Al incorporated on the Mo sublattice (site 1 of 3) in Mo3 Nb1 S8 [Pmm2, #25] (on 1 of 6 sublattice sites) was studied in PBE+D3(BJ), where its energy of substitution equals 3.1 eV.
N2 Si1 Zn1 (11-20) [P3m1, #156] (film thickness 4.6 Å) was studied in LDA (remark: doubtful: it includes the strain energy of another functional's geometry), where its E_surf equals 1.8 J/m^2.
Within rVV10, a (010) slab of C1 O4 Si1 (approximately 8 Å thick, indexed in the ordered unit cell, with Te on the outermost O sites) is found to have a calculated direct band gap of 1.768 eV.
Within r²SCAN, a neutral vacancy on the N sublattice (next to 3 Cr and 3 W) in Cr1 Mo1 N4 W2 [Cm, #8] (24-atom supercell, referenced to the pure elements) (remark: doubtful: it includes the strain energy of another functional's geometry) is found to have a defect formation enthalpy ΔHf of 1.8 eV.
A two-dimensional (2D) nanosheet of Be2 I1 P1 [R3m, #160] (thickness of 3 layers) was studied in r²SCAN+D3(BJ)-ATM, where its energy of cleavage equals 0.4 J/m^2.
Within LAK, C2 Ge1 Si6 Sn3 [Cm, #8] (remark: doubtful) is found to have an average DOS within approximately ±0.4 eV of the Fermi level of 0.264 states/eV per atom.
Al1 Ga1 P1 Sb1 (11-20) [R3m, #160] (film thickness 6.2 Å) was studied in HSE06@PBE, where its ionization energy equals 5.4 eV.
Within r²SCAN, Na incorporated on the Sr sublattice in B6 Sr1 [Pm-3m, #221] (on 1 of 8 sublattice sites) is found to have a calculated energy gap between occupied and unoccupied states of 0.000 eV.
A two-dimensional (2D) nanosheet of 2H-SnS2 [P-3m1, #164] (1 monolayer) was studied in HSE06, where its CBM depth below vacuum equals 5.0 eV. As measured, SnS2 (P-3m1) has an electron affinity of 4.16 eV (single crystal, 300 K, slight surface contamination, possible band bending, XPS and IPES).
Within r²SCAN, In incorporated on the Sn sublattice (4-fold site) in C5 Ge1 Si4 Sn2 [Pm, #6] (on 1 of 4 sublattice sites) is found to have an average DOS within approximately ±0.4 eV of the Fermi level of 0.089 states/eV per atom.
Within r²SCAN, S incorporated on the N sublattice (next to 4 Hf and 2 Zr) in Hf3 N4 Zr1 [Pm-3m, #221] (on 1 of 16 sublattice sites) is found to have a length of lattice vector a of 4.578 Å, an avg. dopant–NN distance (6 neighbors) of 2.466 Å and a change in average atomic volume of 3.155 %.
Hg1 Na2 O2 (110) [I4/mmm, #139] (film thickness 4.9 Å) was studied in PBE0@PBE, where its calculated Eg equals 4.3 eV.
Ca1 O6 Pb1 Sr1 Ti1 [I-4, #82] was studied in GGA-PBEsol, where its V/N equals 13 Å^3/atom.
Within GGA-PBE, a neutral vacancy on the P sublattice in As1 Nb1 P1 Ta1 [Imm2, #44] (36-atom supercell, referenced to the pure elements) is found to have a defect formation enthalpy ΔHf of 4.4 eV.
half-Heusler TiNiSi was studied in GGA-PBE, where its length of lattice vector a equals 5.575 Å, its density ρ equals 5.162 g cm⁻³, its mean NN distance equals 2.414 Å and its closest atom–atom distance equals 2.414 Å.
Within PET-OMat-S (machine-learned potential), a substitutional Fe dopant in fcc Ir (on 1 of 27 sublattice sites) is found to have an energy of substitution of -0.2 eV.
The (010) surface of TiMo3N2 [Imm2] (8.4 Å film) was studied in GGA-PBEsol, where its work function φ equals 4.0 eV.
K1 La1 O6 Ti2 [I-42m, #121] was studied in GGA-PBEsol, where its lowest Γ-point phonon frequency excluding acoustic modes (imaginary reported as negative) equals -47.96 1/cm.
The (010) surface of ScCu3In2O6 [C2/m] (4.9 Å film) was studied in GGA-PBEsol, where its E_surf equals 1.0 J/m^2.
Mg1 O2 Zn1 [Pmc21, #26] was studied in GGA-PBE, where its length of lattice vector a equals 3.305 Å, its cell parameter along the b axis equals 5.677 Å and its c equals 5.233 Å.
Ga incorporated on the Al sublattice (next to 7 Al and 5 Ni) in Al5 Ni3 [C2/m, #12] (on 1 of 20 sublattice sites) was studied in GGA-PBEsol, where its average DOS within approximately ±0.4 eV of the Fermi level equals 0.407 states/eV per atom.
A neutral vacancy on the Se sublattice (site 2 of 3) in a sheet of S1 Sb4 Se5 (20-atom host supercell) was studied in GGA-PBE (remark: doubtful), where its calculated widest gap in the density of states around EF equals 0.312 eV.
PbFCl-type BaFI (100) (film thickness 13.8 Å) was studied in GGA-PBEsol, where its E_surf equals 0.4 J/m^2.
Neutral antisite Si on the Ge sublattice in C1 Ge1 Si2 [P-4m2, #115] (32-atom host supercell) was studied in LDA, where its average DOS within approximately ±0.4 eV of the Fermi level equals 0.158 states/eV per atom.
Within GGA-PBEsol, Ag1 Al3 Cu2 [C2, #5] is found to have a closest atom–atom distance of 2.616 Å.
Within PBE0@PBE, rock-salt KF (001) (film thickness 13.5 Å) is found to have a calculated Eg of 7.8 eV. In experiments on bulk KF (rocksalt, Fm-3m), the band gap is 10.7 eV.
Within GGA-PBEsol, Fe5 Ni4 Pt3 [Pm, #6] is found to have an E_f of -0.1 eV atom⁻¹.
Ta2AsP [Amm2] was studied in PET-OMAD-S (machine-learned potential), where its Hill shear modulus equals 106.2 GPa, its polycrystalline Young's modulus (Hill) equals 266.8 GPa, its highest zone-center phonon frequency of the computed cell equals 375.1 1/cm and its formation energy referenced to the P63/mmc phases of TaAs and TaP equals 1.851 meV/atom.
A neutral vacancy on the Mo sublattice in molybdenite (MoS2) [P63/mmc, #194] ((0001)-oriented, in-plane biaxial strain of +2.4%, supercell size 24 atoms) was studied in PBE+D3(BJ) (remark: doubtful: the moment doesn't fit the electron count, so bands are partly filled on this k-mesh), where its total magnetic moment per cell equals 1.813 μB and its maximum site-projected spin moment equals 0.252 μB.
Within GGA-PBEsol, C1 Ge1 Si4 (11-20) [P3m1, #156] (film thickness 3.6 Å) is found to have a calculated Eg of 0.6 eV.
F1 P1 Sr1 Zn1 (100) [P4/nmm, #129] (film thickness 6.1 Å) was studied in GGA-PBE, where its CBM depth below vacuum equals 3.1 eV.
A neutral vacancy on the N sublattice in H2 Li1 N1 [C2, #5] (32-atom host supercell) was studied in r²SCAN, where its calculated widest gap in the density of states around EF equals 2.853 eV and its calculated energy gap between occupied and unoccupied states equals 0.824 eV.